Calculated properties

TaVSi [P3m1, #156] was studied in LDA, where its enthalpy of formation equals 0.05 eV/atom.
Within LDA, 6H-silicon carbide [P6_3mc, #186] (initial space group P63mc, form 2) is found to have an enthalpy of formation of -0.27 eV/atom. As measured, it has a formation enthalpy of -65.2 kJ/mol (6H, 298 K).
CaCu5 [P6/mmm, #191] was studied in MACE-MPA-0 (machine-learned potential), where its enthalpy of formation equals -0.13 eV/atom.
ZrHfC2 [P-6m2, #187] was studied in PBEsol, where its enthalpy of formation equals -0.65 eV/atom.
Within LDA, barium digermanide [P-3m1, #164] is found to have an enthalpy of formation of -0.58 eV/atom.
Within MACE-MPA-0 (machine-learned potential), zircon-type hafnium silicate is found to have an enthalpy of formation of -3.37 eV/atom. In the lab, it shows a formation enthalpy of -2050.6 kJ/mol, or -3.5422 eV/atom (hafnon (zircon structure), 298 K, drop solution calorimetry).
Within PET-OMAD-S (machine-learned potential), CaAl2Ge2 [P-3m1, #164] is found to have an enthalpy of formation of -0.41 eV/atom.
Within PET-OMat-S+D3(BJ) (machine-learned potential), Al4AsP3 [P-43m] is found to have an enthalpy of formation of -0.53 eV/atom.